compound; system; theory; remark; log10 of the net rate per site in s⁻¹, ignoring competing reactions (150 °C); log10 of the net rate per site in s⁻¹, ignoring competing reactions (250 °C); log10 of the net rate per site in s⁻¹, ignoring competing reactions (350 °C)
amorphous HfO2 with 6.7 F per nm²; "reaction Ru(tmm)(CO)3 → Ru(tmm)(CO)2* + CO (Ru(tmm)(CO)3 = tricarbonyl(trimethylenemethane)ruthenium) at a full inhibitor layer of aniline (bound by aniline → aniline*; 3.3 per nm²), less one molecule per cell,, 1.19 nm² cell, gas at 10 Pa"; transition-state theory on r2SCAN+rVV10; "not checked against measurements; one patch of a glass that a learned potential made; the slab has a lower form; with estimated vibrations"; -16.4; -13.4; -11.4